First-principles data

Calculations on In3Te2Se2 (C2/m) with DFT-PBEsol yield an elastic shear modulus of 21 GPa and a Young's modulus E of 55 GPa.
With r2SCAN+rVV10, we obtain for Ba₃IrN₃ (P6₃/m) a mean atomic volume of 22.4 Å3/atom.
With DFT-HSE06, we obtain for magnesium orthoborate (Mg₃(BO₃)₂) (Pnnm) an a-axis lattice thermal conductivity at 300 K (BTE, HSE06) of 11.98 W m⁻¹ K⁻¹, a HSE06 phonon thermal conductivity in the b direction at 300 K from Boltzmann transport theory of 10.63 W m⁻¹ K⁻¹, a lattice thermal cond. κ_latt ∥ c (T = 300 K, HSE06, Boltzmann eq.) of 8.94 W m⁻¹ K⁻¹, a phonon MFP at 50% of cumulative κ_L at 300 K from the HSE06 Boltzmann transport equation of 22.4 nm, a directionally averaged lattice thermal conductivity κ_L of the isotopically pure crystal at 300 K from the HSE06 phonon BTE of 10.79 W m⁻¹ K⁻¹ and a τ_4ph⁻¹/τ_tot⁻¹ for heat-carrying phonons at T = 300 K (HSE06, Boltzmann equation) of 5.5 %.
Calculations on HfVO₄ (P2/c) with r2SCAN+U with independent particles and r2SCAN+U's gap, at long wavelengths yield an IPA birefringence Δn(0) in the static limit of 0.165 and a zero-frequency IPA refractive index n(0) of 2.45.